Compound, Symmetry, Case, Functional, Remark, Result
W₂Al, -, "(112̄0) thin film, about 13 Å thick ({110} on the underlying cubic axes), with Pt for the outermost Al", PBEsol, -, DOS within ~0.2 eV of EF 0.739 states/eV per atom
BaAgBiS₃(010) slab, No. 11, 8.2 Å film, HSE06, -, theoretical Eg 2.4 eV
HfZrN2, P63/mmc, "(11-20) surface, 4.8 Å film", r²SCAN, -, surface formation energy 2.7 J/m²
TaW₂SnS₈, -, "neutral missing sulfur atom (V_S) (next to 2 Sn and 1 W) in a sheet, 36-atom cell, from the pure elements", PBEsol, -, E_form 0.7 eV
Ta₂Nb₅Rh, No. 139, "neutral missing tantalum atom (V_Ta), 32-atom cell, from the pure elements", SCAN+rVV10, doubtful: it includes the strain energy of another functional's geometry, E_form 3.5 eV
Fe4Co4Ni5, I4/m, -, r²SCAN, -, magnetization M 1.7 μB/atom
BaTiP₂O₈, No. 147, -, r²SCAN, -, cell volume per atom 13 A^3/atom
infinite-layer SrCuO₂, -, "calcium substituting for strontium (Ca_Sr), 1 in 8", TM, doubtful: it includes the strain energy of another functional's geometry, ΔE_sub -0.1 eV